Computed values

Cl substituting for O in Hf2O [Pnnm] (1 in 8) was studied in mTASK, where its average DOS within approximately ±0.4 eV of the Fermi level equals 0.273 states/eV per atom.
Nb substituting for Ir in CuNiIrS4 [Imma] (1 in 4) was studied in vdW-DF-C09, where its average DOS within approximately ±0.4 eV of the Fermi level equals 0.429 states/eV per atom.
Within r2SCAN+rVV10, a zinc atom occupying a silicon lattice site in TaSi2 [P3_112] (1 in 18) is found to have an average DOS within approximately ±0.4 eV of the Fermi level of 0.264 states/eV per atom.
As substituting for Ge in Sc10Ge3Te3 [P31m] (1 in 9) was studied in r2SCAN+SOC, where its average DOS within approximately ±0.4 eV of the Fermi level equals 0.750 states/eV per atom.
Within DFT-PBEsol, a neutral Sc-on-Hf antisite in ScHfZr2 [P4/mmm] (32-atom cell) is found to have an average DOS within approximately ±0.4 eV of the Fermi level of 1.370 states/eV per atom.
Within TPSS, ScRh6As4 [P-6m2] is found to have an average DOS within approximately ±0.4 eV of the Fermi level of 0.541 states/eV per atom.
Within vdW-DF, MnIr7 [I4/mmm] is found to have an average DOS within approximately ±0.4 eV of the Fermi level of 0.978 states/eV per atom and a maximum local spin moment of 3.080 μ_B.
Ta2WO6 [C2/m] was studied in DFT-PBEsol, where its average DOS within approximately ±0.4 eV of the Fermi level equals 0.524 states/eV per atom.
Within DFT-PBEsol, neutral molybdenum on the hafnium site (9-fold site) in Hf2TaMoSi2 [Pmc2_1] (24-atom cell) is found to have an average DOS within approximately ±0.4 eV of the Fermi level of 0.383 states/eV per atom.
A tin atom occupying an aluminum lattice site (next to 4 Co and 4 Ni) in CoNi3Al4 [Pmmm] (1 in 16) was studied in DFT-PBEsol, where its average DOS within approximately ±0.4 eV of the Fermi level equals 0.517 states/eV per atom, its spin polarisation of the electronic states near the Fermi level equals -0.81 %, its cell spin magnetic moment equals 1.038 μ_B and its maximum local spin moment equals 0.253 μ_B.
Within DFT-HSE06, Ba3Pd2PtMn3Ga3 [Cm] is found to have an average DOS within approximately ±0.4 eV of the Fermi level of 0.374 states/eV per atom, a spin polarisation of the electronic states near the Fermi level of 17.43 % and a maximum local spin moment of 4.300 μ_B.
Within DFT-PBEsol, a neutral Ta vacancy (site 2 of 2) in TiTa2Nb3C3 [R3] (36-atom cell) is found to have an average DOS within approximately ±0.4 eV of the Fermi level of 0.617 states/eV per atom.
La6Pd13Zn4 [Im-3m] was studied in HISS, where its average DOS within approximately ±0.4 eV of the Fermi level equals 0.314 states/eV per atom.
HfZr2TaS8 [C2/m] was studied in rVV10, where its average DOS within approximately ±0.4 eV of the Fermi level equals 0.312 states/eV per atom.
Within AM05, rhombohedral perovskite LaNiO3 is found to have an average DOS within approximately ±0.4 eV of the Fermi level of 0.531 states/eV per atom and a maximum local spin moment of 0.001 μ_B.
A neutral gold vacancy in Ta2Ir2Au [P4/mbm] (30-atom cell) was studied in DFT-HSE06, where its average DOS within approximately ±0.4 eV of the Fermi level equals 0.426 states/eV per atom.
A boron atom occupying a carbon lattice site (next to 3 Hf, 2 Nb and 1 Ta) in Hf3Ta2NbC6 [P-1] (1 in 12) was studied in OFR2, where its average DOS within approximately ±0.4 eV of the Fermi level equals 0.275 states/eV per atom.
A nickel atom occupying a platinum lattice site (site 3 of 5) in Mg3Pt12Bi [P4/mmm] (1 in 24) was studied in r2SCAN+rVV10, where its average DOS within approximately ±0.4 eV of the Fermi level equals 0.620 states/eV per atom, its spin polarisation of the electronic states near the Fermi level equals -6.27 % and its maximum local spin moment equals 0.976 μ_B.
A neutral Rh-on-Pt antisite in Sr2Rh3Pt [R-3m] (24-atom cell) was studied in vdW-DF-cx, where its average DOS within approximately ±0.4 eV of the Fermi level equals 1.061 states/eV per atom.
Within r2SCAN+rVV10, a molybdenum atom occupying a hafnium lattice site (13-fold site) in Hf3Te2 [I4/mmm] (1 in 15) is found to have an average DOS within approximately ±0.4 eV of the Fermi level of 0.471 states/eV per atom.
Within DFT-PBEsol, a neutral magnesium vacancy in MgAu3Cu [C2/c] (30-atom cell) is found to have an average DOS within approximately ±0.4 eV of the Fermi level of 0.305 states/eV per atom.
Within DFT-r2SCAN, a zirconium atom occupying an yttrium lattice site in ThSi2-type YSi2 (1 in 10) is found to have an average DOS within approximately ±0.4 eV of the Fermi level of 0.406 states/eV per atom.
Within DFT-PBEsol, a neutral Y interstitial in Y2IrNiB2N2 [P-4m2] (32-atom cell) is found to have an average DOS within approximately ±0.4 eV of the Fermi level of 0.299 states/eV per atom.
Within r2SCAN+SOC, La5ZrZn6Sn6 [P-31m] (middle pair) is found to have an average DOS within approximately ±0.4 eV of the Fermi level of 0.369 states/eV per atom.
A neutral palladium vacancy (next to 10 Ni and 2 Pd) in Pd3Ni7 [C2/m] (30-atom cell) was studied in DFT-PBEsol, where its average DOS within approximately ±0.4 eV of the Fermi level equals 1.501 states/eV per atom, its spin polarisation of the electronic states near the Fermi level equals -63.49 % and its maximum local spin moment equals 0.765 μ_B.
A neutral Sr vacancy in Sr2BiF2 [I4/mmm] (25-atom cell) was studied in DFT-PBEsol, where its average DOS within approximately ±0.4 eV of the Fermi level equals 0.187 states/eV per atom.
Within DFT-PBEsol, a neutral Mg-on-Ag antisite in Mg2Au2Ag [P4/mbm] (30-atom cell) is found to have an average DOS within approximately ±0.4 eV of the Fermi level of 0.293 states/eV per atom.
Within r2SCAN-L, a neutral ruthenium vacancy in Y2Ru3Cu [R-3m] (24-atom cell) is found to have an average DOS within approximately ±0.4 eV of the Fermi level of 0.899 states/eV per atom.
A bismuth atom occupying an antimony lattice site in Pd2SbTe3 [P-3] (1 in 6) was studied in DFT-HSE06, where its average DOS within approximately ±0.4 eV of the Fermi level equals 0.378 states/eV per atom.
Mg8RuRh3Ir2Au2 [Pm] was studied in DFT-PBEsol, where its average DOS within approximately ±0.4 eV of the Fermi level equals 0.589 states/eV per atom and its mixing energy relative to Mg4Rh2IrAu and Mg4Ru2IrAu in the R-3m structure equals 0.863 meV/atom.
Within DFT-r2SCAN, Fr2CuF5 [P4/mmm] (remark: doubtful: the cell's symmetry or starting geometry may have kept it from a lower structure) is found to have an average DOS within approximately ±0.4 eV of the Fermi level of 0.249 states/eV per atom and a spin polarisation of the electronic states near the Fermi level of 49.64 %.
Within mTASK, Nb2CrFe3 [R-3m] is found to have an average DOS within approximately ±0.4 eV of the Fermi level of 1.177 states/eV per atom.